crystal; space group; case; theory; remark; result
a Si dangling bond (backed by three C) near the interface of SiO2 on the polar faces of 4H-SiC; -; 0.8 Å into the 4H-SiC from interface 1, the Si face, (0001), of 4H-SiC against SiO2, total charge 0, reaction: Si• + H2S → Si-SH + H; r2SCAN+rVV10; "one path at one site in one model; the end is hardly a minimum; more than one step, with one saddle converged; not checked against measurements"; back-reaction barrier, E_b,rev 0.03 eV
HfO2 in the amorphous state; -; one triplet O2 molecule, at one cell's bottleneck, in a ring of 4 Hf and 4 O atoms, centred 1.73 Å from the nearest atom of the undisturbed glass, closest contact O to O 2.17 Å; rev-vdW-DF2 on r2SCAN+rVV10 geometries; "not checked against measurements; a learned potential made the glass; bonds of the glass change; the search can miss sites where the gas takes an electron or reacts; for the intact gas, which may also react with the glass; the gas is partly an ion, which semilocal DFT favours; some of the gas's spin passes to the glass; a lower path may be missing; the top is approximate, as no saddle converged"; "overall permeation barrier along the optimal minimum-energy path (MEP) through the glass, referenced to the isolated gas species 3.19 eV; migration barrier from the lowest-energy site to the highest saddle point on the most favorable path through the glass 2.69 eV"
3C-SiC; F-43m; vanadium (V, which isn't a vacancy) on Si's site, net spin 0 μB at charge +1 and 1 μB at charge 0; HISS; such barriers missed their lab check, and real ones can be far lower; "Marcus electron-capture barrier, q = +1 0.98 eV; classical barrier to hole trapping by the defect in charge state 0, from configuration-coordinate curves 0.39 eV; hole capture barrier from Marcus theory (initial charge state 0) 0.34 eV"
hydroxylated m-ZrO2(-111) at a bridging OH coverage of 4.5 nm⁻²; -; "N atom (in C12H29N3Ta; bonded to C and Ta, and to Zr of the surface) of the adsorbed product of the step O-H* + Ta(NtBu)(NEt2)3 → O-Ta(NtBu)(NEt2)2* + HNEt2, surface concentration Γ = 0.75 nm⁻²"; HSE06 ΔSCF on r2SCAN+rVV10 geometries; "its lab check passed, but had no case like this; the product may have lower forms"; E_B(N 1s) (adsorbate-free surface E_vac = 0, calibrated to one experimental line) 401.01 eV
GaAs; F-43m; interstitial Li at the As core of the 30° Shockley partial, Burgers vector 1/6⟨112⟩, line along ⟨110⟩, glide plane (111), core structure: glide set, with its core atoms paired along the line, one defect per 16.0 Å of line; dielectric-dependent r2SCAN hybrid on r2SCAN geometries; "the same calculation in r2SCAN missed its lab check in Si; includes the potential of a charged line, which depends on the cell"; binding energy to the dislocation (positive = attractive) for a mid-gap Fermi level, charge state -1 at the core and +1 in the bulk 0.61 eV
amorphous Ga-Zn-O with Ga:Zn = 2:1; -; Ga atom (bonded to 5 O at 1.84 to 2.25 Å), defect-free, melt-quenched sample 4; r²SCAN; "such values missed their lab check; a learned potential made the glass"; "⁷¹Ga C_Q -9.5 MHz; asymmetry parameter η of the electric field gradient tensor 0.14"
amorphous In-Ga oxide (In:Ga = 1:5); -; "Ga atom (bonded to 5 O; 3.71 Å from the defect) at interstitial H (charge -1; as a hydroxyl; nearest metals Ga at 2.3 Å, Ga at 2.5 Å, Ga at 2.6 Å, Ga at 2.7 Å and Ga at 2.7 Å)"; HSE06 on r2SCAN geometries; "such values missed their lab check; a learned potential made the glass; metals trap two of the electrons, and in HSE06 such forms are almost never as stable as charge +1; includes a lasting rearrangement of the glass"; ⁷¹Ga C_Q 9.7 MHz
S diffusion along the coincidence interface of Ir(111) with two sheets of graphene; -; matched at 13:16 surface cells, rotated by 13.9°, graphene strained by -0.5% and -0.5%; r2SCAN+rVV10; "the same calculation in r2SCAN missed its lab check; an idealized interface"; "activation energy Q for diffusion parallel to [-101], incl. any defect formation 0.90 eV; activation energy Q for diffusion parallel to [1-21], incl. any defect formation 0.90 eV; minimum activation energy over directions, referenced to bulk diffusion -2.03 eV; Q_gb − Q_v + E_seg (minimum over directions, E_seg < 0 for segregation) -5.60 eV"
bare β-Si3N4(0001); -; "Cl atom (bonded to Si; Cl-Si 2.20 Å) of intact adsorbed Si2Cl6, coverage 0.67 per nm²"; r2SCAN+rVV10; "the surface is metastable, as it has a lower form; partly dissociated, with a bond stretched by over 18%; at best metastable, as a reacted form is lower"; height z (z = 0 at the top heavy atom of the adsorbate-free surface) 3.5 Å
bilayer of MoSiGeN4 (N-Si-N-Mo-N-Ge-N from the bottom) on WSi2N4 in AbBcBbA CbBaBbC stacking; -; stacking written from the bottom layer up, anion sites capitalized, lattice mismatch fully accommodated by strain; HSE06 on r2SCAN+rVV10 geometries; not checked against measurements; "Γ-point valence band edge referenced to the upper vacuum level -6.049 eV; layer 1 character of the valence-band maximum (bottom layer = 1) 98 %; layer 2 character of the valence-band maximum (bottom layer = 1) 2 %; E_CBM at K w.r.t. the vacuum above the top surface -4.217 eV; layer 1 character of the conduction-band minimum (bottom layer = 1) 0.00 %; layer 2 character of the conduction-band minimum (bottom layer = 1) 100 %"
amorphous In-Zn-O with In:Zn = 1:2; -; "Zn atom (bonded to 4 O; 2.73 Å from the defect) at an O vacancy with one H 2.5 Å away (charge -1; as H on metal; the missing O was bonded to 1 In and 3 Zn; the metals nearest to the vacant site are In at 1.6 Å, Zn at 1.8 Å, Zn at 1.8 Å, Zn at 2.1 Å and In at 3.4 Å)"; r²SCAN; "such values missed their lab check; a learned potential made the glass; it may ionize in a larger cell; metals trap two of the electrons, and in HSE06 such forms are almost never as stable as charge +1"; "⁶⁷Zn quadrupolar coupling constant C_Q 23.9 MHz; asymmetry parameter η of the electric field gradient tensor 0.83"
amorphous In-Ga-O with In:Ga = 1:2; -; "Ga atom (bonded to 4 O; to 5 O without the defect; 2.70 Å from the defect) at an O vacancy holding two H (charge +2; as one H on metal and a hydroxyl; the missing O was bonded to 2 In and 1 Ga; nearest metals Ga at 1.9 Å, In at 2.3 Å, In at 2.4 Å, In at 3.4 Å and Ga at 3.5 Å)"; LAK on r2SCAN geometries; "such values missed their lab check; a learned potential made the glass; includes a lasting rearrangement of the glass; the sign means little, as η is near 1"; ⁷¹Ga C_Q 29.0 MHz